First-principles data

DFT (PBEsol) gives bcc strontium a K0 of 13 GPa. Experimentally, Sr (Fm-3m) has a bulk modulus of 11.61 GPa. MACE-MPA-0 (machine-learned potential) gives the Pd-Ru-Os compound PdRuOs4 in Cmme a heat of formation of 0.6 eV per atom. DFT (PBEsol) predicts that YTiO3 in Pm-3m has an electronic density of states near the Fermi level (within about 0.2 eV) of 0.385 states/eV per atom. DFT (PBE) gives the Sc-Fe compound ScFe5 in P6/mmm (at 4 GPa) an electronic density of states near the Fermi level (within about 0.2 eV) of 0.901 states/eV per atom, a spin polarization ratio near the Fermi energy of 10.38 % and a maximum atom-resolved spin moment of 1.946 μ_B. DFT (PBEsol) predicts that the barium aluminum hafnium oxide BaAl2HfO6 in Imm2 has a calculated bandgap energy of 3.8 eV. DFT (PBE) predicts that a sheet of TiSSe (remark: doubtful) has a work function of 5.4 eV. hybrid DFT (HSE06) predicts that CuAlC2O6 in R-3 has a calculated direct band gap of 3.460 eV. r2SCAN+rVV10 gives a sheet of indium gallium sulfide In5GaS6 (fixed In5GaSe6 cell) a calculated bandgap energy of 1.6 eV.